Simulation summary

| Compound | System | Method | Remark | Result |
|---|---|---|---|---|
| amorphous Si44N62H26 (a model of SiN:H at 20 at.% H concentration) | reaction Si-N + HBr → Si-Br + H-N of one molecule with one Si-N bond, at one 1.79 Å bond picked for a low product and as typical, with the attacked Si bonded to 1 H and 3 N, and the leaving N to 1 H and 2 Si at angles of 109° and 136° to the bond | PBE0-D3(BJ) on r2SCAN+rVV10 geometries | the glass is a bond-switching model | calculated HOMO–LUMO gap at Γ of the initial molecule-free cell 6.19 eV |
| OSG network (SiCOH) of composition Si30C10O55H30 with a third as many CH3 groups as silicon atoms | reaction Si-CH3 + HCl → Si-Cl + CH4 of one molecule with one Si-CH3 bond, at one 1.84 Å bond picked as typical, with the attacked Si bonded to 3 O and 1 C, and the leaving C to 3 H and 1 Si at angles of 107°, 113° and 114° to the bond | PBE0-D3(BJ) on r2SCAN+rVV10 geometries | the glass is a bond-switching model | calculated HOMO–LUMO gap at Γ of the initial molecule-free cell 8.08 eV; calculated Γ-point electronic gap of the cell in the initial state (molecule in place, not yet reacted) 8.13 eV; calculated zone-centre energy gap of the cell at the reaction's saddle point 6.75 eV; calculated zone-center band gap of the reacted supercell 8.11 eV |
| a-TiO2 | reaction Ti-O + H2O → Ti-OH + H-O of one molecule with one Ti-O bond, at one 2.02 Å bond picked as typical, with the attacked Ti bonded to 6 O, and the leaving O to 3 Ti at angles of 101° and 138° to the bond | r2SCAN+rVV10 | a learned potential made the glass; the attacked bond doesn't fully break | calculated zone-center band gap of the reacted supercell 2.81 eV |
| a-InGaZnO4 | reaction Ga-O + HF → Ga-F + H-O of one molecule with one Ga-O bond, at one 1.9 Å bond picked as typical, with the attacked Ga bonded to 5 O, and the leaving O to 1 Ga and 3 In at angles of 95°, 97° and 134° to the bond | PBE0-D3(BJ) on r2SCAN+rVV10 geometries | a learned potential made the glass; the molecule falls apart with no barrier; the attacked bond doesn't fully break | calculated zone-center band gap of the reacted supercell 3.28 eV |
| a-SiC:H with 42 at.% H (modeled as Si40C44H60) | reaction Si-Si + HCl → Si-Cl + H-Si of one molecule with one Si-Si bond, at one 2.49 Å bond picked for a low product, with the attacked Si bonded to 1 H, 2 C and 1 Si, and the leaving Si to 3 C and 1 Si at angles of 98°, 107° and 135° to the bond | PBE0-D3(BJ) on r2SCAN+rVV10 geometries | the glass is a bond-switching model | calculated HOMO–LUMO gap at Γ of the initial molecule-free cell 4.47 eV; calculated Γ-point electronic gap of the cell in the initial state (molecule in place, not yet reacted) 4.46 eV; calculated zone-center band gap of the reacted supercell 4.60 eV |
| a-Al2SiO5 | reaction Si-O + H2O → Si-OH + H-O of one molecule with one Si-O bond, at one 1.61 Å bond picked as typical, with the attacked Si bonded to 4 O, and the leaving O to 2 Si at an angle of 144° to the bond | r2SCAN+rVV10 | a learned potential made the glass | calculated HOMO–LUMO gap at Γ of the initial molecule-free cell 4.63 eV; calculated Γ-point electronic gap of the cell in the initial state (molecule in place, not yet reacted) 4.51 eV; calculated zone-center band gap of the reacted supercell 4.62 eV |
| SiBCN (amorphous, 8 at% H, model formula Si28B24N54C8H10) | reaction Si-N + HF → Si-F + H-N of one molecule with one Si-N bond, at one 1.83 Å bond picked for a low product, with the attacked Si bonded to 3 N and 1 C, and the leaving N to 1 B and 2 Si at angles of 97° and 127° to the bond | PBE0-D3(BJ) on r2SCAN+rVV10 geometries | the glass is a bond-switching model; this glass's gap and easiest reactions may be those of defects | calculated HOMO–LUMO gap at Γ of the initial molecule-free cell 4.09 eV; calculated Γ-point electronic gap of the cell in the initial state (molecule in place, not yet reacted) 4.10 eV; calculated zone-centre energy gap of the cell at the reaction's saddle point 4.09 eV; calculated zone-center band gap of the reacted supercell 4.01 eV |
| a-La2Si2O7 | reaction La-O + H2O → La-OH + H-O of one molecule with one La-O bond, at one 2.16 Å bond picked for a low transition state, with the attacked La bonded to 6 O, and the leaving O to 3 La at angles of 127° and 138° to the bond | PBE0-D3(BJ) on r2SCAN+rVV10 geometries | a learned potential made the glass; the attacked bond doesn't fully break | calculated zone-center band gap of the reacted supercell 6.91 eV |
| non-crystalline SiCN hydrogenated to 39 at.% H (cell formula Si36N22C28H54) | reaction Si-H + H2 → Si-H + H2 of one molecule with one Si-H bond, at one 1.48 Å bond picked for a low transition state, with the attacked Si bonded to 1 H and 3 C, and the leaving H to 1 Si | PBE0-D3(BJ) on r2SCAN+rVV10 geometries | the glass is a bond-switching model; the highest of 2 saddles | calculated zone-centre energy gap of the cell at the reaction's saddle point 5.24 eV |
| amorphous Al2O3 | reaction Al-O + HBr → Al-Br + H-O of one molecule with one Al-O bond, at one 1.88 Å bond picked for a low transition state, with the attacked Al bonded to 5 O, and the leaving O to 3 Al at angles of 94° and 131° to the bond | PBE0-D3(BJ) on r2SCAN+rVV10 geometries | a learned potential made the glass; the molecule falls apart with no barrier; the attacked bond doesn't fully break | calculated zone-center band gap of the reacted supercell 6.14 eV |
| amorphous GeO2 | reaction Ge-O + H2 → Ge-H + H-O of one molecule with one Ge-O bond, at one 1.74 Å bond picked as typical, with the attacked Ge bonded to 4 O, and the leaving O to 2 Ge at an angle of 126° to the bond | PBE0-D3(BJ) on r2SCAN+rVV10 geometries | a learned potential made the glass; reducing the cations instead may be far more favourable | calculated zone-centre energy gap of the cell at the reaction's saddle point 5.01 eV; calculated zone-center band gap of the reacted supercell 5.77 eV |
| SiO2 (amorphous, Si:OH = 6:1, model formula Si36O75H6) | reaction Si-O + HCl → Si-Cl + H-O of one molecule with one Si-O bond, at one 1.64 Å bond picked as typical, with the attacked Si bonded to 4 O, and the leaving O to 2 Si at an angle of 132° to the bond | r2SCAN+rVV10 | the glass is a bond-switching model | calculated HOMO–LUMO gap at Γ of the initial molecule-free cell 6.21 eV; calculated Γ-point electronic gap of the cell in the initial state (molecule in place, not yet reacted) 6.00 eV; calculated zone-center band gap of the reacted supercell 5.93 eV |
| amorphous Hf2Si2O5N2 | reaction Si-N + HF → Si-F + H-N of one molecule with one Si-N bond, at one 1.71 Å bond picked for a low transition state, with the attacked Si bonded to 1 O and 3 N, and the leaving N to 1 Si and 2 Hf at angles of 122° and 130° to the bond | PBE0-D3(BJ) on r2SCAN+rVV10 geometries | a learned potential made the glass; the molecule splits at another bond first; the attacked bond doesn't fully break | calculated zone-center band gap of the reacted supercell 4.74 eV |
| non-crystalline SiCN hydrogenated to 21 at.% H (cell formula Si46N32C26H28) | reaction Si-N + HF → Si-F + H-N of one molecule with one Si-N bond, at one 1.79 Å bond picked for a low product, with the attacked Si bonded to 1 H and 3 N, and the leaving N to 3 Si at angles of 89° and 120° to the bond | PBE0-D3(BJ) on r2SCAN+rVV10 geometries | the glass is a bond-switching model; this glass's gap and easiest reactions may be those of defects; the highest of 2 saddles | calculated zone-centre energy gap of the cell at the reaction's saddle point 3.08 eV |
| amorphous Si28B6P4O75 (BPSG, 3 B : 2 P : 14 Si) | reaction Si-O + NH3 → Si-NH2 + H-O of one molecule with one Si-O bond, at one 1.64 Å bond picked as typical, with the attacked Si bonded to 4 O, and the leaving O to 2 Si at an angle of 128° to the bond | PBE0-D3(BJ) on r2SCAN+rVV10 geometries | the glass is a bond-switching model | calculated HOMO–LUMO gap at Γ of the initial molecule-free cell 7.81 eV; calculated Γ-point electronic gap of the cell in the initial state (molecule in place, not yet reacted) 7.59 eV; calculated zone-centre energy gap of the cell at the reaction's saddle point 7.40 eV; calculated zone-center band gap of the reacted supercell 7.01 eV |
| organosilicate glass (SiCOH) in porous form (methyl:Si = 2:3, cell formula Si27C18O45H54) | reaction Si-CH3 + HCl → Si-Cl + CH4 of one molecule with one Si-CH3 bond, at one 1.84 Å bond picked for a low product, with the attacked Si bonded to 3 O and 1 C, and the leaving C to 3 H and 1 Si at angles of 110°, 111° and 111° to the bond | PBE0-D3(BJ) on r2SCAN+rVV10 geometries | the glass is a bond-switching model | calculated HOMO–LUMO gap at Γ of the initial molecule-free cell 7.77 eV; calculated Γ-point electronic gap of the cell in the initial state (molecule in place, not yet reacted) 7.74 eV; calculated zone-centre energy gap of the cell at the reaction's saddle point 6.23 eV; calculated zone-center band gap of the reacted supercell 7.85 eV |